[optB88-vdW//r2SCAN+rVV10] bare copper(111), reaction Hf(NMe2)4 → C8H23HfN4* + H* (by C-H scission; Hf(NMe2)4 = tetrakis(dimethylamido)hafnium) at a full inhibitor layer of trichloro(propyl)silane (bound by Si(nPr)Cl3 → SiC3H7Cl2* + Cl*; 2.0 per nm²), 1.48 nm² cell (remark: not checked against measurements; an unconfirmed saddle; the inhibitors move aside, over an unknown barrier): ΔE‡ relative to the separated reactants = -0.68 eV, reaction barrier from the adsorbed state = 0.25 eV
[transition-state theory with Eckart tunneling on r2SCAN-D4//ωB97X-D3(BJ)] formation of Mo(OH)2F2 from MoO2F2 and H2 via gas-phase addition (remark: not checked against measurements; needs a change of spin, so may be far slower; may be far slower at low pressure; a path in another spin may be far faster): log10 of the HPL rate coefficient (cm³ molecule⁻¹ s⁻¹) on the singlet PES at 100 °C = -38.0, log10 of the HPL rate coefficient (cm³ molecule⁻¹ s⁻¹) on the singlet PES at 200 °C = -33.1, log10 of the HPL rate coefficient (cm³ molecule⁻¹ s⁻¹) on the singlet PES at 300 °C = -29.6, log10 of the HPL rate coefficient (cm³ molecule⁻¹ s⁻¹) on the singlet PES at 400 °C = -27.2
[HSE06 on r2SCAN+rVV10 geometries] NaCl-type AlN with 25% Ca and 25% Zr substitution on the cation sublattice, stress-free, one quasi-random Al24Ca12Zr12N48 cell (remark: this method missed its lab check): computed energy gap (counting any defect levels) = 2.4 eV
[r2SCAN on HSE06 geometries] Si, substitutional Ni, charge +1, spin 1/2, about C3v symmetry, nucleus: Ni with 4 Si at 2.28 to 2.29 Å, part of the defect and with the most spin (remark: not checked against measurements; sensitive to the k-mesh; rough, as it's sensitive to the k-mesh): nuclear quadrupole coupling constant e²qQ/h of ⁶¹Ni = -27.1 MHz
[harmonic transition-state theory on rev-vdW-DF2] the reaction RuHCl(CO)3* → RuCl(CO)3* + H* on Ru(0001) (remark: this method missed its lab check on barriers): log10(k_rev/s⁻¹) at 300 °C, per site at unit coverages = 6.5
[r2SCAN+rVV10] Zn+Nb co-substituted GaN in the zinc blende structure (cation site fractions: Zn 4.17%, Nb 2.08%), stress-free, one quasi-random Ga45Zn2NbN48 cell: volume per cation = 22.81 Å3
[HSE06 on r2SCAN geometries] amorphous InGaZnO_x (In/Ga/Zn molar ratio 1/3/6), O atom (neighbours Zn at 1.94 Å (which has 4 O), Zn at 1.97 Å (4 O), In at 2.04 Å (4 O); 2.31 Å from the defect) at interstitial H (charge 0; as H on metal; nearest metals Zn at 1.7 Å, In at 2.3 Å, Zn at 2.5 Å, Ga at 2.6 Å and Ga at 3.2 Å) (remark: a learned potential made the glass; the structure isn't a minimum in HSE06; this form is never the stable one in HSE06): ¹⁷O isotropic hyperfine coupling constant = -43.0 MHz, ¹⁷O hyperfine principal value (smallest in magnitude) = 1.0 MHz, intermediate-magnitude ¹⁷O A-tensor principal component = -1.0 MHz, ¹⁷O hyperfine principal value (largest in magnitude) = -129 MHz
[r²SCAN] amorphous In-Zn oxide (In:Zn = 2:1), O atom (neighbours In at 2.08 Å (which has 6 O), In at 2.10 Å (5 O), In at 2.14 Å (5 O); 2.88 Å from the defect) at an O vacancy (charge 0; the missing O was bonded to 3 In; nearest metals In at 1.6 Å, In at 2.0 Å, In at 2.3 Å, In at 3.6 Å and In at 3.6 Å) (remark: such values missed their lab check; a learned potential made the glass; it may ionize in a larger cell): ¹⁷O NMR quadrupolar coupling parameter C_Q = 5.68 MHz, η (EFG) = 0.37
[rev-vdW-DF2] TS geometry for migration of atomic fluorine into the NiAl(110) surface terminated by both Al and Ni, 1.4 F atoms/nm², between its most stable site up to 2.15 Å deep and that 2.15 to 4.3 Å deep: z(F) − z(top atoms of clean surface) = -2.01 Å, d_min(F–Al) = 1.83 Å, d_min(F–Ni) = 1.97 Å, q_Bader(F) = -0.98 e
[r²SCAN] a-InZnO (In:Zn = 1:3), In atom (bonded to 6 O; 2.57 Å from the defect) at an O vacancy (charge +2; the missing O was bonded to 3 In and 1 Zn; nearest metals Zn at 1.7 Å, In at 2.6 Å, In at 2.7 Å, In at 2.8 Å and Zn at 3.2 Å) (remark: such values missed their lab check, which had only other elements; a learned potential made the glass; includes a lasting rearrangement of the glass): QCC C_Q for In-115 = 211 MHz, η (EFG) = 0.40
[r²SCAN] TaC (Fm-3m, No. 225), vacancy-mediated migration of Al, on Ta's site, paired with a vacancy of Ta (remark: not checked against measurements): solute–vacancy binding energy (positive = attractive) = -0.08 eV
[r2SCAN-D4/SMD//B3LYP-D4 with no outer waters and a literature proton hydration energy] H⁺ release from aqueous [SnF(H2O)3]⁺ to form dissolved [SnF(OH)(H2O)2] (remark: the same calculation in ωB97M-V/SMD missed its lab check; the method's mean absolute error on like measurements is 4.0 log units): pK_a at 25 °C = 2.8
[r2SCAN+rVV10] free-standing β-Ga2O3 (001) slab (C2/m phase) with 6 cation layers, indexed on a 12.2 × 3.0 × 5.8 Å cell, 2×1 cell, with 4 H2O taken up on each face per 37 Å² cell (remark: not checked against measurements; some molecules are loosely bound and turn easily; sensitive to the arrangement of H; the k-mesh can miss a band edge): IP (average of both sides) = 7.31 eV, mean electron affinity of the two faces = 4.09 eV, computed energy gap (counting any surface states) = 3.2 eV
[PBEsol] wurtzite ZnO with Mg on 16.7% of the cation sites, stress-free, one quasi-random Zn40Mg8O48 cell (remark: not checked against measurements): κ⊥ (static, perpendicular to c, fixed strain) = 8.84, static relative permittivity εr along c at constant strain = 9.79
[r²SCAN] Co at the Ru(0001)/N-terminated WC-type TaN(0001) coincidence interface, substituting on the most compressed Ru site, one solute atom per 1.01 nm², matched at 16:13 surface cells, rotated by 13.9°, TaN strained by 2.2% and 2.2% (remark: not checked against measurements; an idealized interface, with no sites tried inside the TaN): energy of the segregated solute minus that of the solute on a substitutional site in bulk Ru = -0.55 eV
[r2SCAN on r2SCAN+rVV10 geometries] OH-terminated α-cristobalite SiO2(101) bearing 4.9 single Si–OH groups per square nanometer, O atom (in a molecule with no bond to the surface; bonded to C; accepting 2 H bonds from O) of intact adsorbed hexafluoroacetylacetone (enol), coverage 0.61 per nm²: ground-state q_Bader(O) = -1.16 e, Bader atomic charge q(O) in the core-hole final state, hole charge counted = -0.70 e, core-hole-induced increase in the adsorbate's Bader electron count (overestimates CT) = 0.08
[r2SCAN+rVV10] interstitial S inside the layer in free-standing monolayer MoS2 (2H) under 4% biaxial tension: lowest-energy charge state for a mid-gap Fermi level = 0.00 e
[r²SCAN] monoclinic P21/c Hf0.5Zr0.5O2 with 12.5% cation-site Gd doping and 3.12% of O sites vacant for charge compensation, clamped to the polar phase's (001) plane at +2% biaxial strain, in its own lowest orientation, one quasi-random Hf14Zr14Gd4O62 cell (remark: not checked against measurements): direction-averaged clamped-strain static permittivity = 18.9, static permittivity normal to the film at fixed strain, with its long axis in the film's plane and its twofold axis in the film's plane = 21.1, average high-frequency dielectric constant ε∞ = 4.57, smallest principal static relative permittivity, strain-clamped = 16.5, intermediate principal clamped static permittivity ε^S = 19.2, ε_max^S (static, largest principal value) = 21.1
[r2SCAN+rVV10//rev-vdW-DF2] CHC adsorbate on the Al3Sc(111) slab with mixed Al–Sc termination and a pre-existing Al adlayer of 13.8 atoms/nm², 1.16 nm² cell (remark: the same calculation in rev-vdW-DF2 missed its lab check on clean surfaces): E_form using CH4 gas and H2 gas as references = 3.10 eV, E_ads − E_ads(clean surface), positive if weaker = -0.04 eV
[rev-vdW-DF2] GeH4 on O-precovered Mo(110) (half monolayer, threefold hollows, 2×1 periodicity), coverage 0.89 per nm², intact (remark: not checked against measurements; at best metastable, as a reacted form is lower in r2SCAN+rVV10): energy of adsorption, negative when adsorption is favorable = -0.41 eV
[r²SCAN] LiNbO3 (R3c, No. 161), cleavage on the (01-12) plane, LiNbO3-type structure, cut between atomic planes 0.98 Å apart, with Li outermost on one side and O on the other (remark: on a k-mesh that may miss the band edges): computed Eg with the two halves rigidly pulled apart by 1.05 Å = 2.25 eV, computed Eg with the two halves rigidly pulled apart by 1.4 Å = 1.86 eV, computed Eg with the two halves rigidly pulled apart by 1.9 Å = 1.48 eV, computed Eg with the two halves rigidly pulled apart by 2.6 Å = 1.15 eV, computed Eg with the two halves rigidly pulled apart by 3.6 Å = 0.91 eV
[a collision-limit estimate on CCSD(T)//PBE0-D3(BJ)] the gas-phase reaction GeH2(SMe2) → GeH2 + Me2S (remark: not checked against measurements): upper-bound log10 k(p→∞) at 200 °C, with k in s⁻¹ = 6.7, upper-bound log10 k(p→∞) at 300 °C, with k in s⁻¹ = 8.4, upper-bound log10 k(p→∞) at 400 °C, with k in s⁻¹ = 9.6
[HSE06] interstitial hydrogen close to the interface of nitridated SiO2 on the polar faces of 4H-SiC, 1.9 Å into the amorphous SiO2 from interface 1, the Si face, (0001), of 4H-SiC against nitrided SiO2, bonded to 1 N at charge +1, bonded to 1 Si at charge -1 (remark: one site in one model; this method missed its lab check): isotropic N-14 hyperfine coupling constant of the atom with the largest spin density, charge state 0 = 65.1 MHz
[PBEsol] fcc Cu(111) / AlNi-terminated Cmmm Ni5Al3(001) junction, listed from the bottom up, matched at 14:3 surface cells, strained by up to 2.5%, close-packed rows parallel (remark: the same calculation in r2SCAN missed its lab check; an idealized interface): work of adhesion between the lower Cu and the upper Ni5Al3 = 3.11 J m⁻²